{"formula": "amorphous In-Ga-Zn oxide (In:Ga:Zn = 2:1:2)", "case": "defect-free", "xc": "LAK ΔSCF on r²SCAN geometries", "remark": "such values missed their lab check; a learned potential made the glass", "change in the mean binding-energy difference O 1s less Ga 2p (relative to crystalline β-Ga2O3, mean over 4 quenched samples) [eV]": -0.33, "change in the mean binding-energy difference O 1s less Ga 2p (relative to crystalline β-Ga2O3, lowest of 4 quenched samples) [eV]": -0.42, "change in the mean binding-energy difference O 1s less Ga 2p (relative to crystalline β-Ga2O3, highest of 4 quenched samples) [eV]": -0.26, "1σ of Δ⟨EB(O 1s) − EB(Ga 2p)⟩ over 4 quenched samples [eV]": 0.08, "change in the mean binding-energy difference O 1s less In 3d (relative to crystalline In2O3, mean over 4 quenched samples) [eV]": 0.05, "change in the mean binding-energy difference O 1s less In 3d (relative to crystalline In2O3, lowest of 4 quenched samples) [eV]": -0.01}
{"formula": "InGaZnO4 with an amorphous structure", "case": "defects: none", "xc": "LAK ΔSCF on r²SCAN geometries", "remark": "such values missed their lab check; a learned potential made the glass", "change in the mean binding-energy difference O 1s less Ga 2p (relative to crystalline β-Ga2O3, mean over 8 quenched samples) [eV]": -0.24, "change in the mean binding-energy difference O 1s less Ga 2p (relative to crystalline β-Ga2O3, lowest of 8 quenched samples) [eV]": -0.43, "change in the mean binding-energy difference O 1s less Ga 2p (relative to crystalline β-Ga2O3, highest of 8 quenched samples) [eV]": -0.14, "1σ of Δ⟨EB(O 1s) − EB(Ga 2p)⟩ over 8 quenched samples [eV]": 0.09, "change in the mean binding-energy difference O 1s less In 3d (relative to crystalline In2O3, mean over 8 quenched samples) [eV]": 0.14, "change in the mean binding-energy difference O 1s less In 3d (relative to crystalline In2O3, lowest of 8 quenched samples) [eV]": -0.01}